formula & symmetry & method & remark & result & experiment \\
\hline
indium gallium aluminum phosphide (In$_2$Ga$_4$AlP$_7$) & No. 160 & DFT-HSE06 & - & a 3.950 Å; lattice constant c 67.94 Å; crystallographic density D$_x$ 4.083 g/cm³; mean nearest-neighbour (NN) spacing 2.386 Å; smallest first-neighbour distance of phosphorus 2.357 Å; d$_{max}$ from P to its first coordination shell 2.551 Å & - \\
aluminum selenide & No. 33 & TPSSh & - & computed direct gap E$_g$,dir 1.865 eV & Al2Se3 (wurtzite, P63mc): band gap = 3.1 eV (298 K) \\
Ge3Si & C2/m & GLLB-SC & - & computed direct gap E$_g$,dir 0.807 eV & - \\
niobium aluminum nitride (Nb$_2$AlN) & No. 194 & PET-OMat-S (machine-learned potential) & without LO-TO splitting & maximum zone-center phonon frequency (no LO-TO splitting) 608 1/cm & - \\